DFT results

According to r2SCAN-D4//ωB97X-D3(BJ), the product complex of the gas-phase ligand exchange Ir(acac)(cod) + AlH3 → IrH(cod) + AlH2(acac) (singlet; acac: acetylacetonate, cod: 1,5-cyclooctadiene) (remark: not checked against measurements) has an enthalpy at 298 K relative to the separated reactants of -300.3 kJ/mol. At the r2SCAN-D4//ωB97X-D3(BJ) level, the reactant-side complex (gas-phase insertion, NbI₅ + SiH₂ → Nb(SiH₂I)I₄) (S = 0) (remark: not checked against measurements) shows an enthalpy at 298 K relative to the separated reactants of -139.5 kJ/mol. At the ωB97M-V//ωB97X-D3(BJ) level, the reactant complex of the gas-phase oxidative addition NiCl2 + HCl → NiHCl3 (triplet) (remark: not checked against measurements) shows an enthalpy at 298 K relative to the separated reactants of -37.0 kJ/mol. According to PW6B95-D3(BJ)//ωB97X-D3(BJ), the gas-phase Al(CH₃)₂Cl + Si₂H₆ silylation product complex before separation into Al(SiH₃)(CH₃)Cl and SiH₃CH₃ (S = 0) (remark: not checked against measurements) has an enthalpy at 298 K relative to the separated reactants of -28.3 kJ/mol.